{"compound": "3C-SiC", "system": "ε_[110] = +0.8%, uniaxial", "method": "EDIP (force field)", "E(ε) − E(0) [meV per atom]": 0.781, "tension-positive uniaxial stress [GPa]": 2.997}